Within HSE06 hybrid DFT, N3≡Ga• + NH<sub>2</sub> near the polar-face Si<sub>3</sub>N<sub>4</sub>/Al<sub>0.25</sub>Ga<sub>0.75</sub>N interface (0.6 Å from interface 1 on the Al<sub>0.25</sub>Ga<sub>0.75</sub>N side, metal-face Al<sub>0.25</sub>Ga<sub>0.75</sub>N(0001) in contact with Si<sub>3</sub>N<sub>4</sub>) (remark: one site in one model; a metastable level; the glass itself may hold the carrier; a lower structure may be missing; the passivant also bonds to other atoms; the carrier is trapped on other atoms nearby; its depth differs with its charge; this method missed its lab check) is found to have a thermodynamic charge transition level ε(+2/+1) referenced to the Al<sub>0.25</sub>Ga<sub>0.75</sub>N valence band maximum of 0.89 eV, a thermodynamic charge transition level ε(+2/0) referenced to the Al<sub>0.25</sub>Ga<sub>0.75</sub>N valence band maximum of 0.76 eV and a thermodynamic charge transition level ε(+1/0) referenced to the Al<sub>0.25</sub>Ga<sub>0.75</sub>N valence band maximum of 0.63 eV. Within r2SCAN meta-GGA, a •N≡Ga3 dangling bond with an added F, near the interface of SiO<sub>2</sub> on polar-face Al<sub>0.25</sub>Ga<sub>0.75</sub>N (1.1 Å from the SiO<sub>2</sub>/N-face Al<sub>0.25</sub>Ga<sub>0.75</sub>N(000-1) interface (interface 2), on the Al<sub>0.25</sub>Ga<sub>0.75</sub>N side) (remark: one site in one model; one charge is only metastable; a lower structure may be missing; the carrier is trapped on other atoms nearby; the same calculation in HSE06 missed its lab check) is found to have a thermodynamic charge transition level ε(+2/+1) referenced to the Al<sub>0.25</sub>Ga<sub>0.75</sub>N valence band maximum of -0.85 eV. Within HSE06 hybrid DFT, Al<sub>2</sub>O<sub>3</sub>/Al<sub>0.25</sub>Ga<sub>0.75</sub>N(0001) interface with a nearby nitrogen vacancy (1.5 Å from the Al<sub>2</sub>O<sub>3</sub>/Ga-face Al<sub>0.25</sub>Ga<sub>0.75</sub>N(0001) interface (interface 1), on the Al<sub>0.25</sub>Ga<sub>0.75</sub>N side) (remark: one site in one model; a metastable level; the defect moves or rebonds away from this site; includes a wider rearrangement of the stack; a lower state of another sort isn't counted; an unsure charge correction; this method missed its lab check) is found to have a thermodynamic charge transition level ε(+3/+2) referenced to the Al<sub>0.25</sub>Ga<sub>0.75</sub>N valence band maximum of 2.21 eV.